DFT results

| compound | symmetry | system | theory | volume [Å³ per atom] |
|---|---|---|---|---|
| CaCd3O4 | #65 | -0.5% biaxial strain in the (001) plane | GGA-PBEsol | 13.1 |
| Al2GaFe5 | #139 | - | PET-OMat-S (machine-learned potential) | 11.8 |
| Zn4Fe3Mn2 | #164 | at 12 GPa | HSE06 hybrid DFT | 12.7 |
| PdZn6Co | #123 | at 10 GPa | GGA-PBEsol | 12.2 |